DFT results

According to SevenNet-0 (machine-learned potential), ZnZrF6 (zinc fluorozirconate) (P-31c, trigonal) (same cell size and shape as ZnTiF6) has a C44 of 35.15 GPa, a Poisson's ratio (Hill) of 0.268, a longitudinal acoustic velocity (polycrystalline average) of 4.237 km/s, a polycrystalline transverse sound velocity of 2.384 km/s and a Debye temperature from elastic constants of 332.3 K.
According to PET-MAD-S 1.6 (machine-learned potential), KAgPtF6 (P312, trigonal) has a C44 of 12.12 GPa, a Poisson's ratio (Hill) of 0.373, a longitudinal acoustic velocity (polycrystalline average) of 2.696 km/s, a polycrystalline transverse sound velocity of 1.212 km/s and a Debye temperature from elastic constants of 155.4 K.
At the SevenNet-0 (machine-learned potential) level, BaPt3Si (P4/nmm) shows a C44 of 40.97 GPa, a Poisson's ratio (Hill) of 0.377, a longitudinal acoustic velocity (polycrystalline average) of 3.382 km/s, a polycrystalline transverse sound velocity of 1.503 km/s and a Debye temperature from elastic constants of 183.5 K.
At the PET-OMat-S+D3(BJ) (machine-learned potential) level, BiAsSe2Te (R-3m, rhombohedral) shows a C44 of 25.45 GPa and a Poisson's ratio (Hill) of 0.233.
At the GFN1-xTB (tight binding) level, Pb4CdSeTe4 (I4/mmm, tetragonal) shows a C44 of 10.94 GPa, a Poisson's ratio (Hill) of 0.334, a longitudinal acoustic velocity (polycrystalline average) of 3.771 km/s, a polycrystalline transverse sound velocity of 1.885 km/s and a Debye temperature from elastic constants of 203.9 K.
According to SevenNet-l3i5 (machine-learned potential), LuGaF6 (R-3, rhombohedral) has a C44 of 31.20 GPa, a Poisson's ratio (Hill) of 0.037, a longitudinal acoustic velocity (polycrystalline average) of 3.388 km/s, a polycrystalline transverse sound velocity of 2.349 km/s and a Debye temperature from elastic constants of 302.8 K.
At the MACE-MPA-0 (machine-learned potential) level, CeCu2BiO2Se2 (P4mm, tetragonal) shows a C44 of 15.39 GPa, a Poisson's ratio (Hill) of 0.325, a longitudinal acoustic velocity (polycrystalline average) of 3.571 km/s, a polycrystalline transverse sound velocity of 1.819 km/s and a Debye temperature from elastic constants of 232.6 K.
According to HSE12s, Mg2NiAg (Fm-3m, cubic) has a C44 of 48.94 GPa, a Poisson's ratio (Hill) of 0.328, a longitudinal acoustic velocity (polycrystalline average) of 4.540 km/s, a polycrystalline transverse sound velocity of 2.296 km/s and a Debye temperature from elastic constants of 303.4 K.